Calculated properties

NH2 on α-cristobalite SiO2(101) with 4.9 OCH3/nm², not dissociated, surface concentration 0.61E14 cm-2
functional: ωB97M-V//r2SCAN+rVV10
remark: not checked against measurements; at best metastable, as a reacted form is lower in r2SCAN+rVV10
energy of adsorption, negative when adsorption is favorable: -0.31 eV

amorphous phosphosilicate with a 1:8 phosphorus-to-silicon atom ratio (represented by Si32P4O74), reaction P=O + HCl → P(Cl)-OH of one molecule with one P=O bond, for one 1.45 Å P=O bond chosen for a low-energy transition state, attacked P bonded to 4 O, double-bonded O to 1 P
functional: r2SCAN on r2SCAN+rVV10 geometries
remark: the same calculation in r2SCAN+rVV10 missed its lab check on reaction energies; the glass is a bond-switching model
Δ_rE relative to the infinitely separated molecule and glass, negative if exoergic: 0.97 eV

unsupported (011) nanosheet comprising 8 cationic layers of orthorhombic Pbcn-HfO2, indexed with a = 4.9 Å, b = 5.7 Å, c = 5.2 Å, coverage of 2 H2O per 38 Å² on each surface
functional: r2SCAN+rVV10
remark: not checked against measurements; sensitive to the arrangement of H
bond length averaged over cation layer 7 counting inward from the surface with the higher vacuum level E_vac: 2.079 Å
bond length averaged over cation layer 8 counting inward from the surface with the higher vacuum level E_vac: 2.042 Å

silicon (111) surface, initially bare with a (2×2) adatom and rest-atom structure, with 2.6 × 10¹⁴ Cl atoms/cm² adsorbed, A = 1.53 nm² per surface cell
functional: r2SCAN+rVV10
remark: a rebuilt layer, which a real surface needn't reach; from a provisional projection
pre-modification mean ICOHP of the Si-Si back bonds that survive, at surface Si that becomes bonded to 1 added Cl: -5.09 eV
final-state average ICOHP of the unbroken back bonds to Si of surface Si atoms having 1 added Cl neighbours: -5.34 eV

monoclinic ZrO2 (P21/c), Al dopant on a Zr site paired with a Ta dopant on a Zr site (Al(Zr)–Ta(Zr)), charge +1, spin 1/2, about C1 symmetry, nucleus: Ta with 7 O at 1.95 to 2.26 Å, part of the defect, 4.04 Å from the atom with the most spin
functional: DD-PBE0 on HSE06 geometries
remark: transition-metal guests' couplings missed their lab check; a lower, rearranged state exists; the PAW potential made test molecules' isotropic parts too large; the isotropic part lacks core polarization
isotropic part a_iso of the ¹⁸¹Ta hyperfine tensor: 0.86 MHz

AlN(0001), with three F for every four top Al atoms, surface Al atom (bonded to 3 N and F; 1.8 Å below the adsorbate-free surface's top heavy atom) beside intact adsorbed AlMe2Cl, coverage 1.00 per nm²
functional: PBEsol ΔSCF on r2SCAN+rVV10 geometries
remark: its lab check passed, but had no case like this; the slab has an unscreened polarization field; the slab's own field lowers the top's lines by roughly 0.55 eV against the substrate's; at best metastable, as a reacted form is lower; a bond of the surface opens
ΔE_B(Al 2p3/2) relative to the substrate line: 0.83 eV

bilayer of α-In2Se3-type In2Te3 (fourfold side down) on α-In2Se3-type In2Te3 (fourfold side up) in AcBbA BaAcB stacking, stacking listed bottom to top, anions in uppercase
functional: rev-vdW-DF2
remark: not checked against measurements; sensitive to the choice of valence shells
interlayer separation measured between the facing planes of atoms: 3.298 Å

Ge(111), with one H on each top Ge atom, band of the bend of GeH bonded to three Ge (10 modes per cell) at the reacting site before the step Ge-H* + Hf(NMe2)4 → Ge-Hf(NMe2)3* + HNMe2, 1.2 nm² cell
functional: r2SCAN+rVV10
remark: not checked against measurements
infrared intensity per cell for polarization perpendicular to the surface: 0.0 km/mol

C-type Y2O3, Si dopant on an Y site (Si(Y)), 6-coordinate Y site, mean Y–O bond length 2.28 Å, spin-only moments 0 μB (charge +1) and 1 μB (charge 0)
functional: HISS
remark: one charge is never the lowest (negative U); the carrier changes its orbital on the way; such barriers missed their lab check, and real ones can be far lower
Marcus activation energy for electron capture by the defect in charge state +1: 0.03 eV

β-Si3N4(0001) slab with 6.0 NH2 and 6.0 NH surface sites per nm², reaction N-SiH2(SiH3)* + NH3 → N-SiH2(NH2)* + SiH4 (co-reactant's ligand exchange; following N-H* + Si3H8 → N-SiH2(SiH3)* + SiH4; the grafted Si is bonded to one NH of the surface), lateral cell size 1.50 nm²
functional: transition-state theory on HSE06-D3(BJ)//r2SCAN+rVV10 with a CCSD(T) cluster correction
remark: r2SCAN+rVV10 missed its lab check on barriers
lg(k/s⁻¹) for passage over the barrier from the adsorbed state at 300 °C: 0.3
lg(k/s⁻¹) for passage over the barrier from the adsorbed state at 400 °C: 2.0

zinc-blende GaP (F-43m), Nb on Ga's site, net spin 1 μB at charge +1 and 2 μB at charge 0
functional: DD-r2SCAN
offset ΔQ of the potential energy curve minima for charge states +1 and 0: 1.11 amu^½ Å
maximum atomic displacement between charge states +1 and 0: 0.04 Å

SiH2Cl2 adsorbed on hydroxylated α-Al2O3(0001), with 5.1 terminal OH and 5.1 bridging OH per nm², coverage 0.73 per nm², reacted: split into SiOH3Cl (with OH from the surface, unbound) and Cl (on Al), 1 Si-Cl bond opened
functional: rev-vdW-DF2//r2SCAN+rVV10
remark: not checked against measurements; other products may be lower
reactive chemisorption energy, gas-phase reference (negative = exothermic): -1.12 eV

missing oxygen atom near the interface of o-HfO2(100) on a-SiO2, 0.6 Å deep in the a-SiO2 layer measured from interface 1, bonded to 1 Hf and 1 Si
functional: TASK
remark: one site in one model; the same calculation in HSE06 missed its lab check
disproportionation energy U_eff for 2 D^q → D^(q+1) + D^(q−1), q = +1: -1.86 eV
disproportionation energy U_eff for 2 D^q → D^(q+1) + D^(q−1), q = 0: 3.02 eV

AlF3, PKA on the Al sublattice, α-AlF3 structure, struck atom bonded to 6 F, 176-atom cell, T = 0 K, recoil along [1 -0.81 -0.19 0.09] (four-index hexagonal axes), 38° off the nearest bond vector, passing 1.0 Å from the F atom 3.4 Å ahead, one 42.8 eV recoil run
functional: HSE06 on r2SCAN geometries
remark: not checked against measurements
stored defect energy after relaxation: 5.43 eV

o-Hf0.5Zr0.5O2(100) on a-SiO2, Hf atom (bonded to 6 O at 2.00 to 2.19 Å; 2.4 Å from the defect's centre; 3.4 Å into the orthorhombic Hf0.5Zr0.5O2 from the interface) at an O vacancy (charge +2; 4.5 Å into the orthorhombic Hf0.5Zr0.5O2 from the interface) in a stack
functional: HSE06 ΔSCF
remark: atoms' shifts narrowly missed their lab check; one small model of the interface; the alloy is an ordered stand-in; the frozen core made Hf's shifts 21% too large in test molecules
ΔE_B(Hf 4f) relative to the same atom in the defect-free system: 0.02 eV

O vacancy with added 2 H near the interface of SiO2 on the polar faces of 4H-SiC (model 3), d = 0.8 Å into a-SiO2 from interface 1, 4H-SiC(0001) Si face / a-SiO2
functional: HSE06 hybrid DFT
remark: one site in one model
net magnetic moment (spin only) in charge state -1: 1 μ_B
maximum Hirshfeld spin moment on a single atom (Si), charge state -1: 0.36 μ_B